DFT results

1. In-Ga-Zn oxide (amorphous, 2:3:1 metal atomic ratio), Ga atom (bonded to 5 O; 2.84 Å from the defect) at interstitial H (charge -1; as H on metal; nearest metals Ga at 1.5 Å, Ga at 2.4 Å, Ga at 2.8 Å, Ga at 3.1 Å and Ga at 3.3 Å): r2SCAN (remark: not checked against measurements; a learned potential made the glass; usually not the lowest form at this charge; includes a lasting rearrangement of the glass; without the cell's charged background, about 0.2 eV higher per unit of positive charge; with the core hole its sign may differ) initial-state Ga 1s binding-energy shift (relative to its element's mean in the defect-free film) -0.18 eV, initial-state Ga 1s binding-energy shift (relative to the same atom without the defect) 0.01 eV
2. In-Ga-Zn oxide (amorphous, 1:4:1 metal atomic ratio), Ga atom (bonded to 4 O; 3.03 Å from the defect) at an O vacancy holding two H (charge 0; as two H on metals; the missing O was bonded to 3 Ga; nearest metals Ga at 2.1 Å, Ga at 2.3 Å, Ga at 2.9 Å, Zn at 3.0 Å and Ga at 3.2 Å): r2SCAN (remark: not checked against measurements; a learned potential made the glass; includes a lasting rearrangement of the glass; with the core hole its sign may differ) initial-state Ga 1s binding-energy shift (relative to its element's mean in the defect-free film) -0.22 eV, initial-state Ga 1s binding-energy shift (relative to the same atom without the defect) -0.19 eV
3. amorphous In-Ga mixed oxide with a molar In-to-Ga ratio of 1:5, Ga atom (bonded to 5 O; 2.77 Å from the defect) at an O vacancy holding one H (charge +1; as H on metal; the missing O was bonded to 1 In and 2 Ga; nearest metals Ga at 1.7 Å, In at 2.2 Å, Ga at 2.8 Å, Ga at 3.0 Å and Ga at 3.3 Å): r2SCAN (remark: not checked against measurements; a learned potential made the glass; includes a lasting rearrangement of the glass; without the cell's charged background, about 0.2 eV higher per unit of positive charge; with the core hole its sign may differ) initial-state Ga 1s binding-energy shift (relative to its element's mean in the defect-free film) 0.51 eV, initial-state Ga 1s binding-energy shift (relative to the same atom without the defect) 0.40 eV
4. amorphous In-Ga oxide (In:Ga = 2:1), Ga atom (bonded to 4 O; 3.12 Å from the defect) at an O vacancy holding one H (charge -1; as H on metal; the missing O was bonded to 2 In and 1 Ga; nearest metals Ga at 1.6 Å, In at 1.9 Å, In at 2.4 Å, In at 3.1 Å and Ga at 3.1 Å): r2SCAN (remark: not checked against measurements; a learned potential made the glass; metals trap two of the electrons, and in HSE06 such forms are almost never as stable as charge +1; without the cell's charged background, about 0.2 eV higher per unit of positive charge; with the core hole its sign may differ) initial-state Ga 1s binding-energy shift (relative to its element's mean in the defect-free film) 0.34 eV, initial-state Ga 1s binding-energy shift (relative to the same atom without the defect) -0.05 eV
5. amorphous Ga-Zn mixed oxide with a molar Ga-to-Zn ratio of 5:1, Ga atom (bonded to 5 O; 2.11 Å from the defect) at an O vacancy holding one H (charge +1; as H on metal; the missing O was bonded to 3 Ga and 1 Zn; nearest metals Ga at 1.7 Å, Ga at 2.1 Å, Ga at 2.3 Å, Zn at 2.8 Å and Ga at 3.5 Å): r2SCAN (remark: not checked against measurements; a learned potential made the glass; without the cell's charged background, about 0.2 eV higher per unit of positive charge; with the core hole its sign may differ) initial-state Ga 1s binding-energy shift (relative to its element's mean in the defect-free film) 0.56 eV, initial-state Ga 1s binding-energy shift (relative to the same atom without the defect) 0.47 eV
6. amorphous Ga-Zn mixed oxide with a molar Ga-to-Zn ratio of 1:1, Ga atom (bonded to 5 O; 3.19 Å from the defect) at an O vacancy with one H 2.4 Å away (charge -1; as H on metal; the missing O was bonded to 1 Ga and 2 Zn; the metals nearest to the vacant site are Ga at 1.4 Å, Zn at 1.6 Å, Zn at 1.7 Å, Ga at 3.3 Å and Ga at 3.4 Å): r2SCAN (remark: not checked against measurements; a learned potential made the glass; metals trap two of the electrons; without the cell's charged background, about 0.2 eV higher per unit of positive charge; with the core hole its sign may differ) initial-state Ga 1s binding-energy shift (relative to its element's mean in the defect-free film) -0.14 eV, initial-state Ga 1s binding-energy shift (relative to the same atom without the defect) -0.24 eV
7. In-Ga-Zn oxide (amorphous, 3:2:1 metal atomic ratio), Ga atom (bonded to 4 O; 2.44 Å from the defect) at interstitial H (charge -1; as a hydroxyl; nearest metals Ga at 2.4 Å, In at 2.8 Å, In at 3.0 Å, In at 3.2 Å and Ga at 3.2 Å): r2SCAN (remark: not checked against measurements; a learned potential made the glass; it may ionize in a larger cell; metals trap two of the electrons, and in HSE06 such forms are almost never as stable as charge +1; includes a lasting rearrangement of the glass; without the cell's charged background, about 0.2 eV higher per unit of positive charge; with the core hole its sign may differ) initial-state Ga 1s binding-energy shift (relative to its element's mean in the defect-free film) -0.27 eV, initial-state Ga 1s binding-energy shift (relative to the same atom without the defect) -0.38 eV
8. amorphous In-Ga oxide (In:Ga = 1:1), Ga atom (bonded to 6 O; 4.00 Å from the defect) at an O vacancy (charge +2; the missing O was bonded to 1 In and 2 Ga; nearest metals In at 2.2 Å, Ga at 2.4 Å, Ga at 2.8 Å, In at 2.9 Å and In at 3.4 Å): r2SCAN (remark: not checked against measurements; a learned potential made the glass; includes a lasting rearrangement of the glass; without the cell's charged background, about 0.2 eV higher per unit of positive charge; with the core hole its sign may differ) initial-state Ga 1s binding-energy shift (relative to its element's mean in the defect-free film) -0.26 eV, initial-state Ga 1s binding-energy shift (relative to the same atom without the defect) 0.02 eV
9. Ga2O3 with an amorphous structure, Ga atom (bonded to 4 O; 1.57 Å from the defect) at an O vacancy with one H 2.9 Å away (charge -1; as H on metal; the missing O was bonded to 3 Ga; the metals nearest to the vacant site are Ga at 1.3 Å, Ga at 1.6 Å, Ga at 2.6 Å, Ga at 3.5 Å and Ga at 3.5 Å): r2SCAN (remark: not checked against measurements; a learned potential made the glass; metals trap two of the electrons; without the cell's charged background, about 0.2 eV higher per unit of positive charge; with the core hole its sign may differ) initial-state Ga 1s binding-energy shift (relative to its element's mean in the defect-free film) -0.17 eV, initial-state Ga 1s binding-energy shift (relative to the same atom without the defect) -0.01 eV
10. amorphous In-Ga mixed oxide with a molar In-to-Ga ratio of 1:2, Ga atom (bonded to 4 O; 3.86 Å from the defect) at an O vacancy holding one H (charge +1; as H on metal; the missing O was bonded to 1 In and 2 Ga; nearest metals Ga at 1.8 Å, Ga at 1.9 Å, In at 2.1 Å, Ga at 3.0 Å and Ga at 3.3 Å): r2SCAN (remark: not checked against measurements; a learned potential made the glass; without the cell's charged background, about 0.2 eV higher per unit of positive charge; with the core hole its sign may differ) initial-state Ga 1s binding-energy shift (relative to its element's mean in the defect-free film) 0.33 eV, initial-state Ga 1s binding-energy shift (relative to the same atom without the defect) -0.02 eV
11. amorphous InGaZnO4, Ga atom (with a share of the trapped electrons; neighbours O at 1.87, 1.89 and 1.90 Å; nearest metal Zn at 2.63 Å; 1.89 Å from the defect) at an O vacancy holding one H (charge -1; as H on metal; the missing O was bonded to 1 Ga and 3 Zn; nearest metals Zn at 1.6 Å, Zn at 1.8 Å, Ga at 1.9 Å, Zn at 2.0 Å and In at 3.4 Å): r2SCAN (remark: not checked against measurements; a learned potential made the glass; metals trap two of the electrons, and in HSE06 such forms are almost never as stable as charge +1; without the cell's charged background, about 0.2 eV higher per unit of positive charge; with the core hole its sign may differ) initial-state Ga 1s binding-energy shift (relative to its element's mean in the defect-free film) 0.02 eV, initial-state Ga 1s binding-energy shift (relative to the same atom without the defect) -0.08 eV
12. amorphous Ga-Zn mixed oxide with a molar Ga-to-Zn ratio of 2:1, Ga atom (neighbours O at 1.81, 1.82 and 1.86 Å; H at 1.67 Å; nearest metal Ga at 3.12 Å; 1.67 Å from the defect) at an O vacancy holding two H (charge 0; as two H on metals; the missing O was bonded to 3 Ga; nearest metals Ga at 1.8 Å, Ga at 2.1 Å, Ga at 2.2 Å, Zn at 3.4 Å and Ga at 3.5 Å): r2SCAN (remark: not checked against measurements; a learned potential made the glass; with the core hole its sign may differ) initial-state Ga 1s binding-energy shift (relative to its element's mean in the defect-free film) 0.66 eV, initial-state Ga 1s binding-energy shift (relative to the same atom without the defect) 0.39 eV
13. In-Ga-Zn oxide (amorphous, 1:3:2 metal atomic ratio), Ga atom (bonded to 4 O; 3.64 Å from the defect) at interstitial H (charge -1; as a hydroxyl; nearest metals Ga at 2.5 Å, Zn at 2.5 Å, Zn at 2.6 Å, Ga at 2.7 Å and In at 2.9 Å): r2SCAN (remark: not checked against measurements; a learned potential made the glass; metals trap two of the electrons, and in HSE06 such forms are almost never as stable as charge +1; includes a lasting rearrangement of the glass; without the cell's charged background, about 0.2 eV higher per unit of positive charge; with the core hole its sign may differ) initial-state Ga 1s binding-energy shift (relative to its element's mean in the defect-free film) 0.26 eV, initial-state Ga 1s binding-energy shift (relative to the same atom without the defect) 0.19 eV
14. In-Ga-Zn oxide (amorphous, 1:2:1 metal atomic ratio), Ga atom (bonded to 5 O; 3.49 Å from the defect) at interstitial H (charge +1; as a hydroxyl; nearest metals Zn at 2.4 Å, Ga at 2.5 Å, In at 2.7 Å, Zn at 2.8 Å and Zn at 2.9 Å): r2SCAN (remark: not checked against measurements; a learned potential made the glass; without the cell's charged background, about 0.2 eV higher per unit of positive charge; with the core hole its sign may differ) initial-state Ga 1s binding-energy shift (relative to its element's mean in the defect-free film) 0.11 eV, initial-state Ga 1s binding-energy shift (relative to the same atom without the defect) 0.13 eV
15. amorphous Ga-Zn mixed oxide with a molar Ga-to-Zn ratio of 1:5, Ga atom (bonded to 4 O; 3.85 Å from the defect) at interstitial H (charge +1; as a hydroxyl; nearest metals Zn at 2.5 Å, Zn at 2.6 Å, Zn at 2.6 Å, Zn at 2.7 Å and Zn at 2.7 Å): r2SCAN (remark: not checked against measurements; a learned potential made the glass; includes a lasting rearrangement of the glass; without the cell's charged background, about 0.2 eV higher per unit of positive charge; with the core hole its sign may differ) initial-state Ga 1s binding-energy shift (relative to its element's mean in the defect-free film) 0.17 eV, initial-state Ga 1s binding-energy shift (relative to the same atom without the defect) 0.01 eV
16. In-Ga-Zn oxide (amorphous, 2:1:3 metal atomic ratio), Ga atom (bonded to 4 O; to 5 O without the defect; 2.24 Å from the defect) at an O vacancy (charge +2; the missing O was bonded to 1 Ga and 3 Zn; nearest metals Zn at 2.2 Å, Ga at 2.2 Å, Zn at 2.2 Å, Zn at 2.6 Å and Ga at 3.2 Å): r2SCAN (remark: not checked against measurements; a learned potential made the glass; includes a lasting rearrangement of the glass; without the cell's charged background, about 0.2 eV higher per unit of positive charge; with the core hole its sign may differ) initial-state Ga 1s binding-energy shift (relative to its element's mean in the defect-free film) 0.28 eV, initial-state Ga 1s binding-energy shift (relative to the same atom without the defect) 0.16 eV
17. amorphous Ga-Zn mixed oxide with a molar Ga-to-Zn ratio of 1:2, Ga atom (bonded to 4 O; 3.44 Å from the defect) at interstitial H (charge -1; as a hydroxyl; nearest metals Zn at 2.4 Å, Zn at 2.5 Å, Zn at 2.6 Å, Zn at 2.6 Å and Ga at 3.2 Å): r2SCAN (remark: not checked against measurements; a learned potential made the glass; metals trap two of the electrons, and in HSE06 such forms are almost never as stable as charge +1; includes a lasting rearrangement of the glass; without the cell's charged background, about 0.2 eV higher per unit of positive charge; with the core hole its sign may differ) initial-state Ga 1s binding-energy shift (relative to its element's mean in the defect-free film) -0.18 eV, initial-state Ga 1s binding-energy shift (relative to the same atom without the defect) -0.30 eV
18. In-Ga-Zn oxide (amorphous, 1:3:6 metal atomic ratio), Ga atom (bonded to 4 O; 3.96 Å from the defect) at an O vacancy with one H 2.4 Å away (charge -1; as H on metal; the missing O was bonded to 2 In, 1 Ga and 1 Zn; the metals nearest to the vacant site are In at 1.7 Å, Ga at 1.9 Å, Zn at 2.3 Å, In at 2.6 Å and Zn at 3.4 Å): r2SCAN (remark: not checked against measurements; a learned potential made the glass; it may ionize in a larger cell; metals trap two of the electrons, and in HSE06 such forms are almost never as stable as charge +1; without the cell's charged background, about 0.2 eV higher per unit of positive charge; with the core hole its sign may differ) initial-state Ga 1s binding-energy shift (relative to its element's mean in the defect-free film) 0.08 eV, initial-state Ga 1s binding-energy shift (relative to the same atom without the defect) -0.03 eV
19. amorphous In-Ga mixed oxide with a molar In-to-Ga ratio of 3:1, Ga atom (with a share of the trapped electrons; neighbours O at 1.88, 1.90 and 1.95 Å; nearest metal In at 2.61 Å; 2.33 Å from the defect) at interstitial H (charge -1; as a hydroxyl; nearest metals Ga at 2.3 Å, In at 2.4 Å, Ga at 2.6 Å, In at 2.6 Å and In at 3.4 Å): r2SCAN (remark: not checked against measurements; a learned potential made the glass; it may ionize in a larger cell; metals trap two of the electrons, and in HSE06 such forms are almost never as stable as charge +1; without the cell's charged background, about 0.2 eV higher per unit of positive charge; with the core hole its sign may differ) initial-state Ga 1s binding-energy shift (relative to its element's mean in the defect-free film) 0.08 eV, initial-state Ga 1s binding-energy shift (relative to the same atom without the defect) 0.37 eV
20. In-Ga-Zn oxide (amorphous, 3:1:1 metal atomic ratio), Ga atom (with a share of the trapped electrons; neighbours O at 1.83, 1.86 and 1.86 Å; nearest metal In at 2.76 Å; 1.73 Å from the defect) at an O vacancy (charge 0; the missing O was bonded to 2 In and 1 Ga; nearest metals In at 1.6 Å, Ga at 1.7 Å, In at 2.2 Å, In at 3.1 Å and Zn at 3.5 Å): r2SCAN (remark: not checked against measurements; a learned potential made the glass; with the core hole its sign may differ) initial-state Ga 1s binding-energy shift (relative to its element's mean in the defect-free film) 0.22 eV, initial-state Ga 1s binding-energy shift (relative to the same atom without the defect) 0.40 eV
21. In-Ga-Zn oxide (amorphous, 4:1:1 metal atomic ratio), Ga atom (bonded to 5 O; 3.88 Å from the defect) at interstitial H (charge -1; as a hydroxyl; nearest metals Zn at 2.4 Å, In at 2.6 Å, In at 2.7 Å, In at 3.0 Å and In at 3.3 Å): r2SCAN (remark: not checked against measurements; a learned potential made the glass; metals trap two of the electrons, and in HSE06 such forms are almost never as stable as charge +1; includes a lasting rearrangement of the glass; without the cell's charged background, about 0.2 eV higher per unit of positive charge; with the core hole its sign may differ) initial-state Ga 1s binding-energy shift (relative to its element's mean in the defect-free film) -0.06 eV, initial-state Ga 1s binding-energy shift (relative to the same atom without the defect) 0.10 eV